Calculated properties

formula & symmetry & case & method & remark & result & expt. \\
\hline
tetragonal Li₂CaZrAs₄ & #99 & +0.75% (110) biaxial strain & r2SCAN & - & density of states within about 0.2 eV of the Fermi level 0.315 states/eV per atom; energy relative to the unstrained cell 0.652 meV/atom; mean in-plane stress, positive in tension 0.887 GPa & - \\
rhombohedral NbCo₃NiAg & #160 & - & PBEsol & - & magnetic moment 0.38 μB per atom & - \\
tetragonal In₃PtAu₂ & #123 & - & PBEsol & - & density of states within about 0.2 eV of the Fermi level 0.323 states/eV per atom; elastic constant C11 131.0 GPa; elastic constant C12 100.9 GPa; elastic constant C13 107.0 GPa; elastic constant C33 144.1 GPa; elastic constant C44 25.81 GPa & - \\
hexagonal iron diboride & #191 & - & PBEsol & - & magnetic moment 0.20 μB per atom & - \\
tetragonal TaNi₂Al₅ & #139 & under an applied pressure of 6 GPa & r2SCAN & - & lattice constant a 3.891 Å; lattice constant c 13.99 Å; density 6.792 g/cm³; mean distance to the nearest neighbour 2.474 Å; mean distance from the Ni site to its 12 nearest neighbours 2.542 Å & - \\
cubic NiTaF₆ & #225 & - & LDA & - & magnetic moment 0.12 μB per atom & - \\
hexagonal Mg₃La₃Pt₂Pd & #189 & -0.5% (0001) biaxial strain & PET-OMat-S (machine-learned potential) & - & volume 23.8 Å³ per atom & - \\
Ba2AgAu4Sb3 & P-4m2 & - & MVS & - & calculated band gap 0.00 eV & - \\
monoclinic CaSnAs₂O₈ & #12 & - & SCAN & - & calculated smallest direct gap 3.029 eV & - \\
tetragonal MgCd₃Te₄ & #121 & (110)-plane biaxial strain: +1.5%, cell clamped out of plane & r2SCAN & - & electron effective mass 0.12 electron masses & - \\
C8H4N2 & P21/c & at 2 GPa & HSE06+BSE & - & binding energy of the lowest direct exciton 0.834 eV; energy of the lowest bright exciton 3.158 eV; refractive index at 589 nm with excitons 2.045 & - \\
Pb2ZrSnO6 & Pmm2 & +1% biaxial strain in the (001) plane & evGW@r²SCAN & - & calculated smallest direct gap 4.012 eV & - \\
tetragonal Co₄PtAl₅ & #123 & - & PBEsol+SOC & - & calculated band gap 0.00 eV & - \\
cubic dimercury difluoride & #225 & - & rev-vdW-DF2 & - & formation energy -0.89 eV per atom & Hg2F2 (I4/mmm): formation enthalpy -485 kJ/mol (298 K) \\
monoclinic C₂H₈ClN & #12 & - & PET-MAD-S 1.6+D3(BJ) (machine-learned potential) & - & volume 9.4 Å³ per atom & - \\
tetragonal iridium(IV) oxide & #136 & - & HISS & - & calculated band gap 0.00 eV & band gap 0 eV (rutile, metallic, no gap) \\
monoclinic Lu₂Br₅ & #11 & [010] axis strained uniaxially by -1.5% & r²SCAN+D3(BJ) & - & calculated band gap 0.00 eV & - \\
tetragonal Ta₂Ir₅RuGe₄ & #139 & +2.4% (001) biaxial strain & HSE06 & - & volume 14.8 Å³ per atom & - \\
cubic KBaP & #216 & - & HSE06 & - & volume 37.0 Å³ per atom & - \\
tetragonal Co₂ZrSi₂ & #139 & - & v2-sregTM & - & density of states within about 0.2 eV of the Fermi level 0.475 states/eV per atom & - \\
tetragonal V₂CoNi₃ & #123 & - & LDA+SOC & - & density of states within about 0.2 eV of the Fermi level 1.166 states/eV per atom; largest spin moment on one atom 1.512 μB; largest orbital moment on one atom, in size 0.076 μB & - \\
Sn3Si3C4Ge2 & Pmm2 & - & PBEsol & - & density of states within about 0.4 eV of the Fermi level 0.134 states/eV per atom & - \\
Co2Pt7 & P-31m & - & PBEsol+DMFT & - & calculated band gap 0.00 eV & - \\
hexagonal Hf₆NiGa₂ & #189 & [0001] axis strained uniaxially by -1% & r2SCAN & doubtful & energy relative to the unstrained cell 1.136 meV/atom & - \\